## clean Si(111)-(2×2) adatom reconstruction, reaction Si2H6(g) → SiH3* + SiH3* (dissociative adsorption; SiH3 goes to the Si adatom and SiH3 to the Si rest atom) at an adatom and the nearest rest atom (bare Si and bare Si), 1.54 nm² surface cell
HSE06-D3(BJ)//r²SCAN+rVV10 results
remark: not checked against measurements
adsorption energy before reaction, E(adsorbed) − E(separated): -0.54 eV
ΔE$_{rxn}$ from the separated reactants to the product: -2.44 eV

## α-cristobalite SiO$_2$(101) slab terminated by 4.9 single Si–OH groups per nm² of surface, etch step (*O)SiF3 + SF4(g) → *OSF3 + SiF4(g) (SF4 breaking the last Si-O back bond; once the site has reacted with 2 HF), 1.63 nm² surface cell
HSE06-D3(BJ)//r²SCAN+rVV10 with a ωB97M-V cluster correction results
remark: not checked against measurements
E$_{ads}$ = E(surface + reactant) − E(surface) − E(reactant): -0.49 eV
energy of the separated products relative to the separated reactants: 0.22 eV
energy of reaction from infinitely separated reactants to surface-bound products prior to desorption: -0.05 eV

## Ge(100)-(2×1), with one H on each dimer atom, etch step (*Ge)2(*GeH)GeF + HF(g) → (*Ge)(*GeH)GeF2 + *GeH (HF breaking the Ge-Ge back bond), 1.28 nm² cell
HSE06-D3(BJ)//r²SCAN+rVV10 results
remark: not checked against measurements
E$_{ads}$ = E(surface + reactant) − E(surface) − E(reactant): -0.48 eV
reaction energy ΔE$_r$ (product relative to isolated reactants): 0.21 eV

## 2×1-reconstructed silicon (001) surface passivated with hydrogen, reaction GeH3SiH3(g) + H* → GeH3* + SiH4(g) (exchange with a surface group; the molecule's Ge atom gives one of its own H atoms to the leaving group, and takes the surface's) at a surface Ge atom next to Ge, 2.36 nm² supercell
r²SCAN+rVV10 results
remark: not checked against measurements
E(pre-reaction complex) − E(surface) − E(gas-phase reactant): -0.35 eV
energy of the separated products relative to the separated reactants: -0.42 eV
net energy change for adsorption plus surface reaction, starting from separated reactants and excluding product desorption: -0.57 eV
E$_{des}$ of the gas-phase product: 0.15 eV